DFT results

polar Pca2₁ phase of HfO2 with 6.25 cat.% Ba and compensating vacancies on 3.12% of O sites, ε = 0% (biaxial), (001) film, Hf30Ba2O62 SQS supercell, uniform P reversal, oxygen moving across the cation planes via a Pbcm structure
functional: LDA
remark: not checked against measurements
switching barrier: 139.4 meV per formula unit
energy of the reversed state relative to the start, with the dopants left in place: 0.0 meV per formula unit
spontaneous polarization (half the charge switched along c): 61.0 μC/cm²

polar orthorhombic (Pca21) Hf0.5Zr0.5O2, (011) film at 0% biaxial strain, one quasi-random Hf16Zr16O64 cell, lowest unconstrained path found for polarization reversal in 32 formula units
functional: r²SCAN
remark: not checked against measurements
switching barrier: 61.1 meV per formula unit

Hf0.5Zr0.5O2:(Al,P) in the polar Pca2₁ phase, on 3.12% and 3.12% of cation sites respectively, zero stress, single Hf15Zr15AlPO64 SQS, homogeneous polarization switching via Pbcm, O ions crossing the cation planes
functional: r2SCAN+rVV10
remark: not checked against measurements
switching barrier: 157.8 meV per formula unit
energy of the reversed state relative to the start, with the dopants left in place: -13.5 meV per formula unit
spontaneous polarization (half the charge switched along c): 76.4 μC/cm²

polar orthorhombic (Pca21) Hf0.5Zr0.5O2 with Ba on 6.25% of the cation sites and compensating vacancies on 3.12% of the O sites, (111) film at 0% biaxial strain, one quasi-random Hf15Zr15Ba2O62 cell, lowest unconstrained path found for polarization reversal in 32 formula units
functional: r²SCAN
remark: not checked against measurements; the path passes a structure below both polar states
switching barrier: 28.5 meV per formula unit

polar Pca2₁ phase of Hf0.5Zr0.5O2 with 3.12 cat.% Sr and compensating vacancies on 1.56% of O sites, (111) film, ε_xx = ε_yy = +1%, single SQS cell (Zr16Hf15SrO63), lowest unconstrained switching pathway found, 32 f.u. switched
functional: PBEsol
remark: not checked against measurements
switching barrier: 32.5 meV per formula unit

HfO2:(Sc,Mo) in the polar Pca2₁ phase, on 12.5% and 6.25% of cation sites respectively, unstressed, one Hf26Sc4Mo2O64 SQS, uniform polarization inversion, polar → tetragonal → reversed polar
functional: r²SCAN
remark: not checked against measurements; the tetragonal structure is distorted
switching barrier: 48.4 meV per formula unit
energy of the reversed state relative to the start, with the dopants left in place: 2.5 meV per formula unit
spontaneous polarization (half the charge switched along c): 47.5 μC/cm²

polar Pca2₁ phase of HfO2 with 6.25 cat.% Ca and compensating vacancies on 3.12% of O sites, film orientation (001), biaxial strain -2%, one Hf30Ca2O62 SQS, switching path: uniform, via tetragonal
functional: PBEsol
remark: not checked against measurements
switching barrier: 55.3 meV per formula unit
energy of the reversed state relative to the start, with the dopants left in place: 46.2 meV per formula unit
spontaneous polarization (half the charge switched along c): 47.8 μC/cm²

Mg-Zr co-doped wurtzite GaN with 16.7% Mg and 16.7% Zr on the cation sites, (0001) film, ε_xx = ε_yy = +2%, single SQS cell (Ga32Mg8Zr8N48), lowest unconstrained switching pathway found, 48 f.u. switched
functional: r²SCAN
remark: not checked against measurements
switching barrier: 74.8 meV per formula unit

polar orthorhombic (Pca21) Hf0.5Zr0.5O2 with Zn on 3.12% of the cation sites and W on 3.12% of the cation sites, stress-free, one quasi-random Hf15Zr15ZnWO64 cell, uniform polarization reversal through the tetragonal structure
functional: HSE06 on r2SCAN+rVV10 geometries
remark: not checked against measurements; the tetragonal structure is no minimum here, so the path may pass by others
switching barrier: 48.8 meV per formula unit

Be-Sn co-doped wurtzite AlN with 12.5% Be and 12.5% Sn on the cation sites, stress-free, one Al36Be6Sn6N48 SQS, most favourable unconstrained ferroelectric reversal path identified in a cell of 48 f.u.
functional: HSE06 on r2SCAN+rVV10 geometries
remark: not checked against measurements
switching barrier: 69.0 meV per formula unit

wurtzite AlN with Mg on 8.33% of the cation sites and Hf on 8.33% of the cation sites, (0001) film at +2% biaxial strain, one quasi-random Al40Mg4Hf4N48 cell, uniform polarization reversal through the layered hexagonal structure
functional: r²SCAN
remark: not checked against measurements
switching barrier: 199.9 meV per formula unit
energy of the reversed state relative to the start, with the dopants left in place: 1.8 meV per formula unit
spontaneous polarization (half the charge switched along c): 113.4 μC/cm²

polar orthorhombic (Pca21) Hf0.5Zr0.5O2 with Y on 6.25% of the cation sites and Ta on 6.25% of the cation sites, (001) film at +2% biaxial strain, one quasi-random Hf14Zr14Y2Ta2O64 cell, uniform polarization reversal with the polar and spacer layers swapping roles
functional: HSE06 on r2SCAN+rVV10 geometries
remark: not checked against measurements; the path passes a structure below both polar states; may be too low, as this method's own top may lie elsewhere
switching barrier: 2.6 meV per formula unit

polar Pca2₁ phase of HfO2 with 12.5 cat.% Y and compensating vacancies on 3.12% of O sites, (111) film, ε_xx = ε_yy = 0%, single SQS cell (Hf28Y4O62), lowest unconstrained switching pathway found, 32 f.u. switched
functional: HSE06 on r2SCAN+rVV10 geometries
remark: not checked against measurements
switching barrier: 34.5 meV per formula unit

polar orthorhombic (Pca21) HfO2 with Al on 6.25% of the cation sites and Ta on 6.25% of the cation sites, (001) film at -2% biaxial strain, one quasi-random Hf28Al2Ta2O64 cell, uniform polarization reversal with the polar and spacer layers swapping roles
functional: HSE06 on r2SCAN+rVV10 geometries
remark: not checked against measurements
switching barrier: 84.5 meV per formula unit

Hf0.5Zr0.5O2:(Y,W) in the polar Pca2₁ phase, on 12.5% and 6.25% of cation sites respectively, stress-free, one SQS (Hf13Zr13Y4W2O64), homogeneous switching, polar layers become spacers and spacers become polar
functional: HSE06 on r2SCAN+rVV10 geometries
remark: not checked against measurements
switching barrier: 20.4 meV per formula unit

Ga-La co-doped wurtzite AlN with 12.5% Ga and 12.5% La on the cation sites, stress-free, one Al36Ga6La6N48 SQS, most favourable unconstrained ferroelectric reversal path identified in a cell of 48 f.u.
functional: HSE06 on r2SCAN+rVV10 geometries
remark: not checked against measurements
switching barrier: 44.5 meV per formula unit

HfO2 (polar orthorhombic, No. 29) doped with Al on 6.25% of cation sites and H on 3.12% of anion sites, zero stress, single Hf30Al2O62H2 SQS, homogeneous polarization switching via Pbcm, O ions crossing the cation planes
functional: r²SCAN
remark: not checked against measurements
switching barrier: 184.5 meV per formula unit
energy of the reversed state relative to the start, with the dopants left in place: 34.7 meV per formula unit
spontaneous polarization (half the charge switched along c): 76.0 μC/cm²

polar Pca2₁ phase of HfO2 with 6.25 cat.% Sc and compensating vacancies on 1.56% of O sites, ε = -3% (biaxial), (111) film, Hf30Sc2O63 SQS supercell, uniform P reversal, oxygen moving across the cation planes via a Pbcm structure
functional: PBEsol
remark: not checked against measurements
switching barrier: 135.9 meV per formula unit
energy of the reversed state relative to the start, with the dopants left in place: 9.7 meV per formula unit
spontaneous polarization (half the charge switched along c): 67.3 μC/cm²

Pca21 ZrO2 with N replacing 3.12% of the anions and Cl replacing 3.12% of the anions, shift-across path via Pbcm (O crosses the cation planes), homogeneous reversal, Zr32O60N2Cl2 cell, zero stress
functional: LDA
remark: not checked against measurements
switching barrier: 113.6 meV per formula unit
energy of the reversed state relative to the start, with the dopants left in place: 6.2 meV per formula unit
spontaneous polarization (half the charge switched along c): 62.2 μC/cm²

wurtzite AlN containing 8.33 at.% yttrium relative to total cations, (0001) film, ε_xx = ε_yy = -1%, single SQS cell (Al44Y4N48), lowest unconstrained switching pathway found, 48 f.u. switched
functional: HSE06 on r2SCAN+rVV10 geometries
remark: not checked against measurements
switching barrier: 70.4 meV per formula unit

ZrO2:(Sr,Mo) in the polar Pca2₁ phase, on 6.25% and 6.25% of cation sites respectively, unstressed, one Zr28Sr2Mo2O64 SQS, uniform polarization inversion, polar → tetragonal → reversed polar
functional: PBEsol
remark: not checked against measurements; probably an upper bound
switching barrier: 11.2 meV per formula unit

ZrO2:(Y,Mo) in the polar Pca2₁ phase, on 6.25% and 3.12% of cation sites respectively, unstressed, one Zr29Y2MoO64 SQS, uniform polarization inversion, polar → tetragonal → reversed polar
functional: r2SCAN+rVV10
remark: not checked against measurements
switching barrier: 27.8 meV per formula unit
energy of the reversed state relative to the start, with the dopants left in place: -6.0 meV per formula unit
spontaneous polarization (half the charge switched along c): 52.4 μC/cm²

polar Pca2₁ phase of HfO2 with 12.5 cat.% Gd and compensating vacancies on 3.12% of O sites, film orientation (001), biaxial strain -2%, one Hf28Gd4O62 SQS, switching path: uniform, via tetragonal
functional: r²SCAN
remark: not checked against measurements
switching barrier: 50.0 meV per formula unit
energy of the reversed state relative to the start, with the dopants left in place: 44.0 meV per formula unit
spontaneous polarization (half the charge switched along c): 40.3 μC/cm²

polar orthorhombic (Pca21) Hf0.25Zr0.75O2 with Sr on 6.25% of the cation sites and compensating vacancies on 3.12% of the O sites, stress-free, one quasi-random Zr23Hf7Sr2O62 cell, uniform polarization reversal with oxygen crossing the cation planes, through Pbcm
functional: r2SCAN+rVV10
remark: not checked against measurements
switching barrier: 123.5 meV per formula unit
energy of the reversed state relative to the start, with the dopants left in place: 0.5 meV per formula unit
spontaneous polarization (half the charge switched along c): 62.0 μC/cm²

HfO2:(Y,V) in the polar Pca2₁ phase, on 3.12% and 3.12% of cation sites respectively, stress-free, one SQS (Hf30YVO64), homogeneous switching, polar layers become spacers and spacers become polar
functional: LDA
remark: not checked against measurements; another path to the same state is lower
switching barrier: 112.6 meV per formula unit

polar Pca2₁ phase of HfO2 with 6.25 cat.% La and compensating vacancies on 1.56% of O sites, film orientation (001), biaxial strain 0%, one Hf30La2O63 SQS, switching path: uniform, via tetragonal
functional: r2SCAN+rVV10
remark: not checked against measurements; the tetragonal structure is distorted
switching barrier: 71.7 meV per formula unit
energy of the reversed state relative to the start, with the dopants left in place: 47.0 meV per formula unit
spontaneous polarization (half the charge switched along c): 47.6 μC/cm²

Pca2₁ Hf0.5Zr0.5O2 with 12.5% Ce on the cation sites, film orientation (111), biaxial strain 0%, one Hf14Zr14Ce4O64 SQS, switching path: uniform, via tetragonal
functional: LDA
remark: not checked against measurements
switching barrier: 32.8 meV per formula unit
energy of the reversed state relative to the start, with the dopants left in place: 3.7 meV per formula unit
spontaneous polarization (half the charge switched along c): 50.0 μC/cm²

wurtzite AlN with Ca on 16.7% of the cation sites and Ti on 16.7% of the cation sites, (0001) film at 0% biaxial strain, one quasi-random Al32Ca8Ti8N48 cell, uniform polarization reversal through the layered hexagonal structure
functional: LDA
remark: not checked against measurements
switching barrier: 285.9 meV per formula unit
energy of the reversed state relative to the start, with the dopants left in place: -5.8 meV per formula unit
spontaneous polarization (half the charge switched along c): 119.0 μC/cm²

polar orthorhombic (Pca21) ZrO2 with Sn on 6.25% of the cation sites, (111) film at -2% biaxial strain, one quasi-random Zr30Sn2O64 cell, uniform polarization reversal through the tetragonal structure
functional: HSE06 on r2SCAN+rVV10 geometries
remark: not checked against measurements
switching barrier: 27.4 meV per formula unit

polar Pca2₁ phase of HfO2 with 12.5 cat.% Eu and compensating vacancies on 3.12% of O sites, stress-free, one SQS (Hf28Eu4O62), homogeneous switching, polar layers become spacers and spacers become polar
functional: r²SCAN
remark: not checked against measurements
switching barrier: 50.2 meV per formula unit
energy of the reversed state relative to the start, with the dopants left in place: 44.7 meV per formula unit
spontaneous polarization (half the charge switched along c): 40.8 μC/cm²

polar Pca2₁ phase of HfO2 with 6.25 cat.% Gd and compensating vacancies on 1.56% of O sites, film orientation (111), biaxial strain 0%, one Hf30Gd2O63 SQS, switching path: uniform, via tetragonal
functional: r2SCAN+rVV10
remark: not checked against measurements; the tetragonal structure is distorted
switching barrier: 59.3 meV per formula unit
energy of the reversed state relative to the start, with the dopants left in place: 24.0 meV per formula unit
spontaneous polarization (half the charge switched along c): 49.1 μC/cm²
spontaneous polarization (normal to the film): 28.6 μC/cm²

HfO2:(Si,Ti) in the polar Pca2₁ phase, on 6.25% and 6.25% of cation sites respectively, zero stress, single Hf28Si2Ti2O64 SQS, homogeneous polarization switching via Pbcm, O ions crossing the cation planes
functional: LDA
remark: not checked against measurements; the polar phase is strongly distorted
switching barrier: 158.8 meV per formula unit
energy of the reversed state relative to the start, with the dopants left in place: -1.3 meV per formula unit
spontaneous polarization (half the charge switched along c): 86.7 μC/cm²